r2SCAN predicts that low cristobalite (SiO$_2$) (+3% shear strain between [001] and [110]) has a computed band gap of 6.30 eV. Measurements on unstrained SiO2 (quartz, P3121) find a band gap of 9.0 eV (approximate). PET-OMAD-S (machine-learned potential) predicts that rhombohedral B$_6$Bi (R$\bar{3}$m) has an elastic constant C44 of 107.4 GPa, a Poisson's ratio (Hill average) of 0.202, a longitudinal speed of sound in a polycrystal of 7.026 km/s, a transverse speed of sound in a polycrystal of 4.295 km/s and an elastic Debye temperature of 643.2 K. LDA predicts that tetragonal Sc$_2$FeAl$_4$Ga$_2$ (I4/mmm) has a density of states within about 0.2 eV of the Fermi level of 0.493 states/eV per atom. r²SCAN+rVV10 predicts that triclinic C$_{10}$H$_{14}$N$_4$NiO$_{10}$ (P$\bar{1}$) (at 2 GPa) has a computed band gap of 2.37 eV. PBEsol predicts that HfFeBC (P4/nmm) (+1.5% biaxial strain in the (001) plane) (remark: not the ground state) has an energy relative to the unstrained cell of 7.649 meV/atom and a mean in-plane stress, positive in tension of 7.626 GPa. HSE06 gives orthorhombic PtCuF$_4$ (Immm) (+1.5% uniaxial strain along [100]) (remark: doubtful: the k-mesh, or the interpolation on it, may be too coarse) a net magnetic moment of 0.11 μB/atom. PET-OMat-S (machine-learned potential) gives trigonal Cu$_2$FeAlO$_4$ (P$\bar{3}$m1) (+1% biaxial strain in the (10-10) plane) a volume of 10.6 Å³/atom. MACE-MPA-0 (machine-learned potential) predicts that tetragonal TaNi$_4$Al$_5$ (P4/mmm) (+0.5% biaxial strain in the (001) plane) has an energy relative to the unstrained cell of 0.382 meV/atom and a mean in-plane stress, positive in tension of 0.956 GPa. r2SCAN gives cubic TaPt (Pm$\bar{3}$m) a volume of 16.9 Å³/atom. PET-OMat-S (machine-learned potential) predicts that orthorhombic ordered W$_{0.5}$Mo$_{0.5}$IrNi$_2$ (Amm2) has a formation energy of -0.16 eV/atom. MACE-MPA-0+D3(BJ) (machine-learned potential) gives orthorhombic Sc$_2$LiAgSe$_4$ (Ima2) a volume of 20.7 Å³/atom. HSEsol gives tetragonal K$_2$NaGeOF$_5$ (I4mm) a computed smallest direct gap of 5.260 eV. r2SCAN gives orthorhombic Cr$_4$CoNiB$_4$ (Pmmm) (+2% biaxial strain in the (100) plane, other dimensions held) a computed band gap of 0.00 eV. rMS-RPBEl predicts that monoclinic SrWAs$_3$ (C2/m) (remark: doubtful: it includes the strain energy of another functional's geometry) has a formation energy of -0.18 eV/atom. r2SCAN predicts that orthorhombic TaNb$_2$MoW$_{12}$ (Fmmm) (at 12 GPa) has a volume of 15.6 Å³/atom. AK13 predicts that monoclinic AsOF (P2$_1$) (-0.5% biaxial strain in the (010) plane) has a mean electron effective mass of 1.44 m_e. WC predicts that rhombohedral ordered Cd$_{0.75}$Mg$_{0.25}$S$_{0.5}$Te$_{0.5}$ (R3m) has a volume of 29.1 Å³/atom. PET-MAD-S 1.6 (machine-learned potential) predicts that trigonal ordered Sn$_{0.2}$Si$_{0.8}$C (P3m1) has an elastic constant C44 of 122.9 GPa, a Poisson's ratio (Hill average) of 0.196, a Vickers hardness (empirical estimate) of 22.50 GPa, a longitudinal speed of sound in a polycrystal of 9.674 km/s, a transverse speed of sound in a polycrystal of 5.950 km/s and an elastic Debye temperature of 866.4 K. PBEsol gives tetragonal Ba$_2$Ag$_2$ZnO$_2$S$_2$ (I4/mmm) (remark: without LO-TO splitting) a highest zone-center phonon frequency of 409 cm-1. MS-B86bl gives Mn3Pt (P-4m2) a density of states within about 0.4 eV of the Fermi level of 0.732 states/eV per atom and a largest spin moment on one atom of 3.290 μB. Experimentally, Mn3Pt (cubic, Pm-3m) has an ordered moment of 3 μB (for Mn, 77 K). r2SCAN predicts that orthorhombic RePd$_5$ (Cmmm) (-2.4% biaxial strain in the (001) plane) has a lattice constant a of 3.804 Å, a lattice constant b of 11.39 Å, a lattice constant c of 3.998 Å, a density of 13.77 g/cm³, a mean distance to the nearest neighbour of 2.645 Å and a shortest distance from Pd to its first shell of neighbours of 2.627 Å. MACE-MPA-0 (machine-learned potential) gives hexagonal ordered CuIn$_{0.5}$Ga$_{0.5}$O$_2$ (P$\bar{6}$m2) a lowest optical phonon at the zone centre (negative if imaginary) of 28.98 cm⁻¹. B3PW91 predicts that 4H-ZnS (-3% uniaxial strain along [1-100], other dimensions held) has a computed smallest direct gap of 3.611 eV. In the lab, unstrained ZnS (4H, P63mc) shows a band gap of 3.85 eV. HSEsol+SOC gives hexagonal K$_2$AgAuS$_2$ (P$\bar{6}$m2) (P-6m2 order with 0% unlike pairs) (remark: doubtful: so small a gap may close between the k-points) a computed band gap of 0.03 eV.